Relaxed structures from a DFT study of O on As's site at the perfect screw dislocation in GaAs (F-43m)

They can include metastable forms and reference structures, such as a clean host or a free molecule. Learned potentials proposed many of the starting structures, and made any amorphous part.

The defect in the dipole's cell (As287Ga288O, charge +1), relaxed in r2SCAN:
576
Lattice="21.2493 -19.6576 2.0034 20.655 19.6576 -2.0062 0 0 16.0337" pbc="T T T"
Ga 30.104 10.23 -0.977
As 13.829 9.371 -0.779
As 27.778 9.449 -0.759
Ga 13.832 6.91 -0.689
Ga 16.149 10.185 -0.611
Ga 23.122 10.261 -0.566
As 16.145 12.641 -0.591
Ga 25.431 13.555 -0.602
As 18.509 6.124 -0.502
As 25.465 6.173 -0.545
Ga 20.819 6.965 -0.479
As 20.808 9.42 -0.532
As 23.114 12.717 -0.514
Ga 18.457 13.476 -0.492
Ga 25.484 3.721 -0.379
As 18.435 15.931 -0.355
As 23.18 2.882 -0.294
Ga 18.541 3.672 -0.347
Ga 20.737 16.782 -0.313
As 20.64 19.231 -0.061
Ga 16.437 0.382 -0.035
Ga 23.231 0.434 -0.024
Ga 40.698 0.395 -0.012
As 27.772 -0.39 0.08
Ga 5.786 0.479 0.108
As 25.692 -3.669 0.416
Ga 14.127 -2.956 0.387
As 5.686 2.919 0.382
Ga 35.971 3.614 0.414
Ga 27.997 -2.814 0.516
Ga 29.968 0.574 0.454
As 33.657 2.765 0.596
Ga 8.003 3.693 0.621
As 11.857 -3.885 0.694
As 8.007 6.16 0.735
As 30.4 -6.942 0.842
Ga 11.813 -6.301 0.77
Ga 31.28 6.965 0.899
As 10.332 9.403 0.979
As 31.292 9.419 0.978
As 9.461 -6.973 1.115
Ga 32.697 -6.093 1.138
Ga 10.327 6.94 1.062
As 32.679 -3.593 1.174
As 28.932 6.279 1.239
Ga 12.658 10.193 1.182
As 12.73 2.787 1.335
Ga 28.929 3.867 1.345
Ga 26.613 10.283 1.285
As 15.013 6.103 1.367
As 17.321 9.38 1.412
As 24.295 9.455 1.423
As 26.617 12.742 1.356
Ga 14.971 13.459 1.395
Ga 35.019 -2.901 1.529
Ga 7.043 -2.77 1.522
Ga 15.032 3.642 1.525
As 21.99 6.156 1.536
Ga 17.331 6.925 1.476
Ga 24.298 7.001 1.462
Ga 19.635 10.217 1.471
As 19.623 12.672 1.509
Ga 21.935 13.512 1.513
As 4.741 -3.643 1.575
As 26.656 2.912 1.629
As 10.72 -0.568 1.665
As 19.713 2.85 1.698
Ga 22.012 3.702 1.687
As 21.9 15.965 1.664
As 34.884 -0.452 1.808
Ga 12.956 0.37 1.926
As 17.51 -0.452 2.04
As 24.337 -0.399 2.043
Ga 2.27 0.432 1.99
Ga 19.8 0.404 1.996
Ga 26.594 0.45 2.004
Ga 37.216 0.381 1.955
As 6.958 -0.335 2.091
As 19.998 -16.815 2.275
Ga 22.304 -15.961 2.298
As 22.195 -3.697 2.307
Ga 17.576 -2.905 2.287
As 22.278 -13.507 2.439
As 19.92 -6.992 2.448
As 15.274 -3.753 2.409
Ga 24.492 -2.843 2.352
As 37.175 2.818 2.359
Ga 4.53 3.725 2.403
Ga 17.624 -12.745 2.485
Ga 24.59 -12.669 2.516
As 17.618 -10.288 2.54
As 24.588 -10.21 2.55
Ga 19.931 -9.448 2.493
Ga 15.283 -6.207 2.54
Ga 22.229 -6.15 2.455
As 15.307 -13.582 2.58
As 26.904 -6.913 2.614
As 29.256 -3.627 2.628
Ga 10.617 -2.915 2.614
Ga 26.901 -9.369 2.683
As 9.176 3.011 2.724
Ga 32.472 3.677 2.728
Ga 12.969 -9.477 2.753
As 12.972 -7.028 2.771
Ga 29.23 -6.101 2.788
As 32.479 6.13 2.83
Ga 29.999 0.663 2.966
Ga 30.115 10.257 3.037
As 33.906 -7.007 3.142
Ga 9.077 0.605 3.068
As 11.52 6.112 3.136
Ga 8.291 -6.1 3.184
Ga 11.525 3.642 3.233
As 13.824 9.393 3.245
Ga 31.575 -2.922 3.263
As 30.13 3.062 3.296
Ga 13.836 6.928 3.328
Ga 27.76 7.057 3.278
As 27.778 9.497 3.273
As 8.317 -3.63 3.358
Ga 16.148 10.192 3.395
Ga 23.122 10.251 3.446
As 16.141 12.648 3.412
Ga 25.43 13.537 3.409
As 36.215 -3.741 3.512
As 18.505 6.115 3.509
As 25.462 6.202 3.469
Ga 20.817 6.957 3.532
As 20.808 9.412 3.478
As 23.112 12.706 3.494
Ga 18.454 13.484 3.517
Ga 3.547 -2.841 3.64
As 16.223 2.817 3.596
Ga 25.471 3.751 3.596
Ga 38.52 -2.902 3.663
As 23.181 2.892 3.72
Ga 18.535 3.659 3.667
As 18.428 15.94 3.654
Ga 20.73 16.789 3.7
As 38.447 -0.451 3.906
As 3.378 -0.4 3.979
As 20.963 -0.424 4.034
As 27.924 -0.319 3.986
Ga 16.281 0.378 3.988
Ga 23.23 0.447 4.015
Ga 33.954 0.385 3.963
Ga 40.744 0.401 3.979
As 20.627 19.237 3.977
As 13.951 -0.479 4.081
Ga 5.649 0.435 4.07
As 31.727 -0.569 4.179
As 23.475 -16.777 4.279
Ga 18.831 -15.997 4.311
As 18.743 -3.725 4.307
Ga 21.043 -2.874 4.285
Ga 18.765 -6.179 4.448
As 25.695 -3.643 4.41
Ga 14.087 -2.925 4.396
As 5.706 2.903 4.392
Ga 36.015 3.646 4.428
As 18.802 -13.542 4.465
As 25.757 -13.479 4.527
Ga 21.114 -12.699 4.454
As 21.104 -10.242 4.499
Ga 23.419 -9.403 4.538
As 16.457 -7.019 4.531
As 23.41 -6.944 4.483
Ga 27.993 -2.77 4.474
Ga 14.154 -12.752 4.631
Ga 16.463 -9.472 4.562
Ga 25.724 -6.105 4.573
As 33.713 2.79 4.586
Ga 28.071 -12.66 4.7
As 14.15 -10.303 4.708
As 28.072 -10.207 4.708
As 11.751 -3.661 4.681
Ga 7.995 3.83 4.681
As 30.406 -6.972 4.845
Ga 11.765 -6.145 4.772
As 7.984 6.253 4.759
Ga 30.397 -9.428 4.932
Ga 31.293 6.964 4.9
As 10.333 9.418 4.991
As 31.294 9.416 4.985
As 9.455 -6.94 5.134
Ga 10.329 6.957 5.07
Ga 32.76 -6.301 5.154
As 32.808 -3.882 5.191
As 28.952 6.248 5.244
Ga 12.659 10.191 5.234
Ga 28.916 3.822 5.313
Ga 26.609 10.274 5.324
As 12.723 2.736 5.374
As 15.007 6.085 5.377
As 17.318 9.38 5.418
As 24.292 9.45 5.443
As 26.604 12.729 5.384
Ga 14.983 13.436 5.416
Ga 35.077 -2.959 5.536
Ga 7.062 -2.815 5.499
Ga 15.028 3.617 5.544
Ga 17.324 6.921 5.485
Ga 24.299 6.997 5.485
Ga 19.634 10.217 5.478
As 19.626 12.674 5.514
Ga 21.94 13.517 5.52
As 4.748 -3.665 5.58
As 26.644 2.949 5.623
As 21.99 6.156 5.553
Ga 9.04 0.552 5.675
As 19.72 2.852 5.712
Ga 22.02 3.704 5.704
As 21.909 15.973 5.668
As 35.146 -0.503 5.865
Ga 26.704 0.511 5.923
As 17.523 -0.454 5.999
As 6.828 -0.394 6.022
As 24.436 -0.385 6.042
Ga 2.272 0.434 6.041
Ga 19.812 0.405 5.995
Ga 37.391 0.379 5.985
Ga 12.857 0.33 6.141
As 20.006 -16.81 6.281
Ga 22.309 -15.963 6.303
As 22.222 -3.68 6.325
Ga 17.572 -2.904 6.286
As 22.285 -13.507 6.447
As 15.272 -3.757 6.393
Ga 24.53 -2.833 6.369
As 37.201 2.811 6.367
Ga 4.528 3.726 6.387
Ga 17.64 -12.728 6.496
Ga 24.596 -12.667 6.526
Ga 19.943 -9.435 6.506
As 19.934 -6.979 6.462
Ga 15.285 -6.21 6.537
Ga 22.246 -6.137 6.468
As 15.325 -13.56 6.599
As 17.629 -10.273 6.554
As 24.586 -10.212 6.558
As 26.896 -6.935 6.614
As 29.207 -3.67 6.594
Ga 12.969 -9.474 6.729
Ga 26.904 -9.393 6.684
As 12.966 -7.022 6.721
As 31.719 -0.629 6.693
As 9.17 2.867 6.656
Ga 32.526 3.655 6.706
Ga 29.215 -6.131 6.779
Ga 10.614 -3.017 6.829
As 32.471 6.111 6.836
Ga 31.545 -3.055 7.066
As 10.7 -0.591 7.088
As 11.504 6.106 7.139
Ga 30.108 10.227 7.052
As 33.909 -7.012 7.23
Ga 8.27 -6.111 7.211
Ga 11.478 3.642 7.208
Ga 29.823 0.663 7.349
As 30.149 3.017 7.268
Ga 13.833 6.902 7.339
Ga 27.791 6.978 7.317
As 13.832 9.361 7.262
As 27.787 9.436 7.294
As 8.275 -3.654 7.401
Ga 16.151 10.181 7.409
As 16.148 12.637 7.432
Ga 25.43 13.555 7.425
As 36.232 -3.771 7.539
As 18.508 6.127 7.518
As 25.471 6.183 7.49
Ga 20.818 6.967 7.542
As 20.807 9.422 7.488
Ga 23.121 10.261 7.458
As 23.113 12.717 7.507
Ga 18.459 13.474 7.527
Ga 3.561 -2.83 7.643
As 16.243 2.821 7.612
Ga 25.491 3.735 7.64
Ga 38.524 -2.911 7.686
As 23.197 2.883 7.738
Ga 18.542 3.675 7.675
As 18.436 15.927 7.668
Ga 20.736 16.781 7.708
Ga 33.828 0.364 7.781
As 38.438 -0.466 7.994
As 3.479 -0.386 7.997
As 20.994 -0.413 8.046
Ga 16.434 0.384 7.989
Ga 23.308 0.439 8.039
Ga 40.724 0.399 8.028
As 20.648 19.23 7.976
As 14.193 -0.504 8.068
As 27.824 -0.398 8.061
Ga 5.785 0.479 8.126
As 23.47 -16.772 8.294
Ga 18.845 -15.988 8.325
As 18.738 -3.715 8.313
Ga 21.044 -2.866 8.293
As 25.727 -3.647 8.429
Ga 14.127 -2.956 8.407
As 5.686 2.92 8.4
Ga 35.98 3.6 8.424
As 18.812 -13.537 8.475
As 25.762 -13.474 8.54
Ga 21.122 -12.695 8.461
As 21.113 -10.24 8.508
Ga 23.426 -9.4 8.55
As 16.447 -7.012 8.542
As 23.422 -6.942 8.494
Ga 18.76 -6.172 8.456
Ga 28.06 -2.845 8.54
Ga 14.145 -12.741 8.643
Ga 16.454 -9.469 8.573
Ga 25.738 -6.107 8.584
As 33.662 2.733 8.599
Ga 8.002 3.695 8.638
Ga 28.069 -12.633 8.745
As 14.131 -10.282 8.717
As 28.074 -10.181 8.733
As 11.857 -3.886 8.714
Ga 11.814 -6.302 8.792
As 8.007 6.163 8.752
Ga 30.404 -9.408 8.947
As 30.398 -6.938 8.852
Ga 31.292 6.923 8.927
As 10.33 9.41 8.997
As 31.29 9.384 9
As 9.462 -6.976 9.139
Ga 10.326 6.945 9.08
Ga 32.705 -6.139 9.174
As 32.702 -3.645 9.2
Ga 12.653 10.202 9.215
As 28.987 6.112 9.284
Ga 26.615 10.274 9.321
As 12.728 2.786 9.352
Ga 28.99 3.635 9.44
As 15.013 6.1 9.391
As 17.319 9.382 9.434
As 24.295 9.452 9.447
As 26.617 12.735 9.382
Ga 14.974 13.458 9.417
Ga 35.044 -2.954 9.515
Ga 7.042 -2.77 9.542
Ga 15.029 3.64 9.545
Ga 17.328 6.927 9.495
Ga 24.297 6.997 9.495
Ga 19.633 10.218 9.49
As 19.622 12.672 9.529
Ga 21.932 13.513 9.533
As 4.74 -3.643 9.597
As 21.988 6.155 9.557
As 10.716 -0.57 9.682
As 19.717 2.849 9.716
As 26.669 2.902 9.669
Ga 22.017 3.702 9.713
As 21.898 15.965 9.684
As 34.864 -0.523 9.83
Ga 12.949 0.37 9.943
Ga 2.275 0.435 10.015
Ga 19.811 0.403 10.017
Ga 37.196 0.362 9.998
As 17.516 -0.453 10.057
As 24.511 -0.39 10.097
As 6.958 -0.334 10.109
Ga 26.821 0.487 10.103
As 20.004 -16.81 10.299
Ga 22.31 -15.954 10.319
As 22.224 -3.684 10.326
Ga 17.576 -2.906 10.304
As 15.274 -3.757 10.428
Ga 24.534 -2.843 10.382
As 37.151 2.794 10.384
Ga 4.532 3.73 10.422
As 22.285 -13.498 10.46
Ga 17.626 -12.748 10.502
Ga 24.599 -12.657 10.535
Ga 19.936 -9.445 10.511
As 19.931 -6.986 10.466
Ga 22.243 -6.142 10.473
As 15.308 -13.594 10.597
As 17.621 -10.289 10.559
As 24.603 -10.194 10.568
As 26.937 -6.876 10.631
Ga 15.281 -6.213 10.56
Ga 10.614 -2.917 10.632
Ga 26.919 -9.343 10.699
As 29.316 -3.539 10.667
As 9.176 3.013 10.74
Ga 12.966 -9.494 10.776
As 12.97 -7.042 10.791
Ga 29.274 -6.045 10.802
Ga 32.453 3.605 10.796
As 32.469 6.068 10.859
Ga 9.077 0.607 11.085
Ga 30.11 10.235 11.053
As 33.901 -6.992 11.188
Ga 8.289 -6.104 11.205
Ga 31.654 -2.665 11.2
Ga 11.524 3.644 11.249
As 11.519 6.114 11.152
Ga 13.834 6.932 11.349
Ga 27.793 6.971 11.299
As 13.822 9.399 11.267
As 27.789 9.433 11.284
As 8.316 -3.633 11.377
As 30.229 2.668 11.396
Ga 16.146 10.197 11.416
As 16.137 12.653 11.439
Ga 25.426 13.545 11.423
As 36.202 -3.748 11.541
As 18.501 6.114 11.525
As 25.47 6.178 11.488
Ga 20.811 6.958 11.549
As 20.804 9.413 11.494
Ga 23.117 10.252 11.463
As 23.111 12.707 11.511
Ga 18.451 13.483 11.537
O 31.885 -0.736 11.558
As 16.22 2.813 11.61
Ga 38.508 -2.914 11.684
Ga 3.545 -2.837 11.659
As 23.187 2.878 11.736
Ga 18.53 3.658 11.68
Ga 25.482 3.73 11.661
As 18.419 15.937 11.676
Ga 20.722 16.787 11.718
As 38.421 -0.465 11.943
Ga 33.637 0.148 11.897
As 3.384 -0.397 12
As 20.993 -0.428 12.036
Ga 16.273 0.373 11.998
Ga 23.278 0.431 12.027
Ga 40.723 0.395 12.007
As 20.626 19.235 11.992
As 13.944 -0.484 12.094
Ga 5.653 0.437 12.089
As 28.089 -0.4 12.176
As 23.477 -16.774 12.299
Ga 18.814 -16.01 12.334
As 18.745 -3.731 12.321
Ga 21.046 -2.879 12.298
As 25.703 -3.66 12.441
Ga 14.082 -2.93 12.412
Ga 30.501 0.278 12.429
As 5.709 2.907 12.409
As 18.791 -13.555 12.486
As 25.761 -13.473 12.546
Ga 21.107 -12.706 12.472
As 21.101 -10.249 12.517
As 16.453 -7.033 12.548
As 23.412 -6.951 12.502
Ga 18.762 -6.187 12.463
Ga 35.927 3.539 12.456
Ga 16.452 -9.49 12.581
Ga 23.417 -9.408 12.556
Ga 25.728 -6.116 12.595
Ga 28.014 -2.843 12.574
As 33.608 2.625 12.647
Ga 14.142 -12.793 12.656
Ga 28.075 -12.649 12.717
As 14.141 -10.336 12.729
As 28.078 -10.192 12.726
As 11.747 -3.669 12.698
Ga 7.997 3.835 12.697
Ga 11.76 -6.155 12.79
As 7.987 6.259 12.774
Ga 30.401 -9.405 12.947
As 30.403 -6.939 12.865
Ga 31.272 6.928 12.923
As 10.332 9.429 13.003
As 31.284 9.388 12.998
As 9.451 -6.957 13.149
Ga 32.722 -6.169 13.146
Ga 10.331 6.965 13.084
As 32.751 -3.711 13.187
Ga 12.646 10.235 13.232
As 28.966 6.114 13.257
Ga 26.607 10.273 13.312
As 12.723 2.736 13.389
Ga 28.98 3.642 13.383
As 15.008 6.082 13.391
As 17.318 9.38 13.435
As 26.603 12.728 13.385
Ga 14.97 13.458 13.436
Ga 7.062 -2.813 13.515
Ga 17.324 6.92 13.501
Ga 24.294 6.991 13.495
As 24.291 9.445 13.451
Ga 19.633 10.217 13.494
As 19.626 12.674 13.531
Ga 21.939 13.518 13.536
As 4.747 -3.659 13.595
Ga 35.06 -2.95 13.57
Ga 15.028 3.615 13.559
As 21.986 6.152 13.561
Ga 9.043 0.554 13.692
As 19.713 2.847 13.719
As 26.654 2.888 13.656
Ga 22.012 3.7 13.714
As 21.909 15.973 13.682
As 34.97 -0.515 13.859
As 17.514 -0.461 14
As 6.832 -0.391 14.039
Ga 19.8 0.399 13.983
Ga 37.261 0.354 13.974
Ga 26.735 0.451 14.028
As 24.437 -0.4 14.061
Ga 2.27 0.435 14.056
Ga 12.857 0.329 14.156
As 19.995 -16.817 14.301
Ga 22.301 -15.967 14.32
As 22.209 -3.695 14.339
Ga 17.566 -2.911 14.296
As 15.266 -3.765 14.406
Ga 24.513 -2.845 14.389
As 37.168 2.787 14.391
Ga 4.528 3.725 14.403
As 22.281 -13.512 14.465
Ga 17.602 -12.773 14.515
Ga 24.594 -12.668 14.544
Ga 19.925 -9.457 14.522
As 19.922 -6.997 14.478
Ga 22.234 -6.152 14.484
As 15.282 -13.638 14.622
As 17.608 -10.307 14.572
As 24.587 -10.213 14.575
As 26.901 -6.931 14.639
Ga 15.277 -6.22 14.552
Ga 12.958 -9.493 14.746
Ga 26.906 -9.39 14.705
As 12.96 -7.037 14.735
As 29.223 -3.657 14.657
As 9.171 2.87 14.671
Ga 29.221 -6.116 14.816
Ga 10.613 -3.017 14.844
Ga 32.383 3.632 14.802
As 31.475 -0.361 14.868
As 32.448 6.097 14.862
Ga 31.522 -2.81 15.071
As 10.701 -0.591 15.104
As 33.885 -6.952 15.213
Ga 8.269 -6.113 15.221
Ga 11.481 3.644 15.223
As 11.505 6.109 15.152
Ga 27.773 6.999 15.269
As 8.274 -3.655 15.415
As 30.084 2.882 15.428
As 36.206 -3.752 15.58
As 16.243 2.819 15.625
Ga 38.507 -2.91 15.705
Ga 3.559 -2.828 15.657
Ga 33.689 0.379 15.819
As 38.401 -0.463 15.969
As 3.48 -0.385 16.011
As 20.94 -0.425 16.038
As 14.195 -0.505 16.08
As 23.469 -16.773 16.308
Ga 18.817 -16.007 16.339
As 18.724 -3.725 16.326
Ga 21.025 -2.875 16.301
As 18.795 -13.554 16.491
Ga 21.108 -12.709 16.476
As 21.1 -10.254 16.523
As 23.404 -6.958 16.511
Ga 18.75 -6.182 16.47
As 25.762 -13.476 16.556
Ga 16.443 -9.481 16.587
Ga 23.414 -9.413 16.564
As 16.439 -7.023 16.556
Ga 25.716 -6.122 16.602
Ga 14.121 -12.763 16.659
As 14.121 -10.297 16.732
Ga 28.069 -12.635 16.762
As 28.075 -10.184 16.752
Ga 30.406 -9.409 16.965
